r2SCAN gives Hf3ZrPt2 (space group P4mm) an ε_1 at 633 nm of 0.88 and an Im(ε) at 633 nm of 30.

r2SCAN gives Na2B29 (space group Imm2) an ε_1 at 633 nm of 7.6 and an Im(ε) at 633 nm of 2.9.

r2SCAN gives Sr2Zn17 (space group R-3m) an ε_1 at 633 nm of -13 and an Im(ε) at 633 nm of 33.

r2SCAN gives Zr9O2N4 (space group P-3c1) an ε_1 at 633 nm of 0.02 and an Im(ε) at 633 nm of 15.

r2SCAN gives Mg2Cu2Ga3 (space group C2/m) an ε_1 at 633 nm of -14 and an Im(ε) at 633 nm of 29.

r2SCAN predicts that Ti3Mn2Cu (space group P4/mmm) has an ε_1 at 633 nm of -0.67 and an Im(ε) at 633 nm of 14.

r2SCAN predicts that Y2Ni4In3 (space group Cmce) has an ε_1 at 633 nm of -2.8 and an Im(ε) at 633 nm of 15.

r2SCAN gives La4Mg (space group R-3m) an ε_1 at 633 nm of -17 and an Im(ε) at 633 nm of 23.